Within DFT (PBEsol), In<sub>8</sub>AlGaP<sub>2</sub>As<sub>8</sub> (Pm) (remark: doubtful: it includes the strain energy of another functional's geometry) is found to have a ΔH<sub>mix</sub> relative to In<sub>4</sub>AlPAs<sub>4</sub> (R3m) and In<sub>4</sub>GaPAs<sub>4</sub> (R3m) of 0.505 meV per atom.